the gas-phase dissociative electron attachment e⁻ + InMeBr2 → InMeBr + Br⁻
functional: CCSD(T)//ωB97X-D3(BJ)
remark: not checked against measurements
thermodynamic energy threshold E_thr at 0 K: 0.16 eV

cleavage of hydrogen from surface-bound CH2NH2, with CHNH2 and H both staying adsorbed, on RuAl(100) terminated by aluminum
functional: rev-vdW-DF2
C-H bond length in the transition state (breaking bond): 1.99 Å
TS imaginary mode frequency with a frozen slab (absolute value): 465 cm-1
net Bader charge of the adsorbate at the transition state: -0.91 e
ΔZPE‡ (forward): -0.18 eV

dissociative electron attachment to gas-phase GeH3(SiH3) producing GeH3⁻ and SiH3
functional: CCSD(T)//ωB97X-D3(BJ)
remark: not checked against measurements
thermodynamic energy threshold E_thr at 0 K: 1.49 eV

Zn + Br system (two neutral atoms in free space), lowest electronic state found, positive if the Br end is positive
functional: scalar-relativistic r2SCAN
dipole moment at a separation of 0.25 Å: 5.54 D
dipole moment at a separation of 0.3 Å: 2.73 D
dipole moment at a separation of 0.35 Å: 2.64 D
dipole moment at a separation of 0.4 Å: 2.39 D
dipole moment at a separation of 0.45 Å: 3.39 D
dipole moment at a separation of 0.5 Å: 1.73 D

amorphous SiO2 with 4.1 OH per nm², C atom (in C8H20HfO4; bonded to 3 H and C; C-C 1.51 Å) of reacted Hf(OEt)4 (split into C6H15HfO3 (on O) and C2H5O (on Si)), coverage 0.34 per nm²
functional: PBEsol ΔSCF on r2SCAN+rVV10 geometries
remark: its lab check passed, but had no case like this; one small patch, and a learned potential made the glass; the surface is metastable, as it has a lower form; other products may be lower
C 1s XPS binding energy referred to the vacuum level of the surface before adsorption and calibrated to a single measured peak: 290.71 eV

gas-phase dissociative ionization e⁻ + BMe2(NH3) → BMe2⁺ + NH3 + 2 e⁻
functional: ωB97M-V//ωB97X-D3(BJ)
remark: not checked against measurements
thermodynamic energy threshold E_thr at 0 K: 6.65 eV

MnP-type rhodium silicide, (011) top surface, current in that plane and perpendicular to [100], single crystal with fully diffuse surfaces
functional: r2SCAN + a Boltzmann size-effect model
remark: not checked against measurements; its bulk resistivity comes from a calculation that missed its lab check
295 K resistivity of a square nanowire, 5 nm × 5 nm cross-section: 110 μΩ cm
295 K resistivity of a square nanowire, 10 nm × 10 nm cross-section: 84.6 μΩ cm
295 K resistivity of a square nanowire, 20 nm × 20 nm cross-section: 71.8 μΩ cm

bromellite (beryllium oxide), As in an interstitial position
functional: HSE06
remark: the guest may have taken a host atom's site; this charge state isn't settled
shortest As–Be bond length, q = -3: 1.98 Å

gas-phase dissociative electron attachment e⁻ + HfCl3(NMe2) → HfCl3⁻ + NMe2
functional: B2GP-PLYP-D3(BJ)//ωB97X-D3(BJ)
remark: not checked against measurements
thermodynamic energy threshold E_thr at 0 K: 3.00 eV

B–F hydrolysis of [B(OH)F2-F]⁻ (aq, HF-assisted), 3 further explicit waters, etchant at 1 mol/L, dissociative path
functional: LC-ωPBE-D3(BJ)/SMD//B3LYP-D4
remark: this method missed its lab check; the change with temperature is unreliable; rough, as its top isn't a saddle
log10 of the Eyring rate constant per bond (s⁻¹) at 80 °C and 1 M etchant: -2.0

adsorbed CH3 on the Si-terminated (011) facet of IrSi (axes chosen so that b < a < c)
functional: detailed balance with unit sticking on r2SCAN+rVV10//rev-vdW-DF2
remark: the same calculation in rev-vdW-DF2 missed its lab check on binding energies
lg(k_des/s⁻¹) at T = 200 °C: -11.4
lg(k_des/s⁻¹) at T = 300 °C: -6.7
lg(k_des/s⁻¹) at T = 400 °C: -3.3

ruthenium (10-10) surface, bare before adsorption, with 26.2 × 10¹⁴ O atoms/cm² adsorbed, 0.92 nm² cell
functional: r2SCAN+rVV10
remark: a rebuilt layer, which a real surface needn't reach; r2SCAN+rVV10's magnetism here may be an artefact
average Bader charge before modification on lifted surface Ru bonded to 5 added O: -0.04 e
mean net Bader charge after modification, lifted surface Ru atoms bonded to 5 added O atoms: 1.72 e
⟨d_Ru–Ru⟩ of intact back bonds prior to surface modification (lifted surface Ru bearing 5 added O): 2.608 Å
Ru–Ru distance following modification, averaged over the intact back bonds of a lifted surface Ru carrying 5 added O: 3.105 Å

Al3Ta(110) slab with one C atom substituted at the Ta site 4.0 Å below its Al-terminated surface, C relaxes off the site
functional: rev-vdW-DF2
h_C above the clean-surface top atomic plane: -2.63 Å
shift of C from its lattice site: 1.85 Å
C–Al NN distance: 1.96 Å
C–Ta NN distance: 2.13 Å
atoms-in-molecules (AIM) charge of carbon: -2.61 e
maximum host-atom displacement: 0.18 Å

non-crystalline In–Ga–Zn oxide with [In]:[Ga]:[Zn] = 3:2:1, In atom (with a share of the trapped electrons; neighbours O at 2.15, 2.22, 2.26, 2.27 and 2.30 Å; nearest metal In at 2.81 Å; 2.7 Å from the defect) at interstitial H (charge -1; as a hydroxyl; nearest metals Zn at 2.3 Å, Ga at 2.5 Å, In at 2.7 Å, In at 2.7 Å and In at 2.7 Å)
functional: HSE06 ΔSCF on r2SCAN geometries
remark: not checked against measurements; a learned potential made the glass; it may ionize in a larger cell; metals trap two of the electrons, and in HSE06 such forms are almost never as stable as charge +1; includes a lasting rearrangement of the glass; without the cell's charged background, about 0.2 eV higher per unit of positive charge
indium 3d core-level binding energy minus its mean value in the film without defects: -0.62 eV

a-InGaZnO4 (low density, 5.53 g/cc), O atom (bonded to 2 In and 1 Ga at 1.87 to 2.10 Å), defect-free, quenched sample 2
functional: r²SCAN
remark: such values missed their lab check; a learned potential made the glass
C_Q(¹⁷O): 3.44 MHz
electric field gradient asymmetry parameter: 0.37

the gas-phase dissociative ionization e⁻ + CF3NO → CF3 + NO⁺ + 2 e⁻, parent molecule: trifluoronitrosomethane
functional: r2SCAN-D4//ωB97X-D3(BJ)
thermodynamic energy threshold E_thr at 0 K: 11.07 eV